First-principles data

According to HSE06, CdHfF6 [#225] has an average volume per atom of 19.0 Å³ per atom.